Simulation summary

crystal, space group, case, theory, QP energy gap Eg from HSE06-based G0W0 [eV], spin-conserving Eg^dir (G0W0/HSE06) [eV], energy separation between spin-up and spin-down conduction band minima from one-shot GW on HSE06 [eV], splitting between majority- and minority-spin valence band edges in HSE06-based G0W0 [eV]
AlVO3, "R3c, rhombohedral", start: HSE06, G0W0@HSE06, 3.61, 3.61, 1.02, 2.67